crystal	system	functional	remark	initial-state chemical shift of the O 1s binding energy from its mean in the defect-free film [eV]	initial-state O 1s core-level shift (CLS) from the same atom's binding energy in the pristine structure [eV]
low-density a-InGaZnO4 (ρ = 5.53 g/cm³)	O atom (bonded to 1 Ga and 3 Zn; 3.49 Å from the defect) at an O vacancy holding one H (charge -1; as H on metal; the missing O was bonded to 1 In, 1 Ga and 1 Zn; nearest metals Zn at 1.8 Å, In at 2.4 Å, Ga at 2.8 Å, In at 2.9 Å and Zn at 3.0 Å)	DFT (r2SCAN)	not checked against measurements; a learned potential made the glass; metals trap two of the electrons, and in HSE06 such forms are almost never as stable as charge +1; includes a lasting rearrangement of the glass; without the cell's charged background, about 0.2 eV higher per unit of positive charge; with the core hole its sign may differ	0.39	-0.13